DFT results

With BEEF-vdW, we obtain for zirconium replacing hafnium in Hf₂Ta₂AlC₃ (P6₃/mmc) (doped with 25% zirconium) a DOS within ~0.4 eV of E_F of 0.261 states/eV per atom. Calculations on a CaNi₂Cu₄(1 0 1) slab (I4/mmm) (film thickness 3.8 Å) with HISS yield an electron work function of 4.7 eV.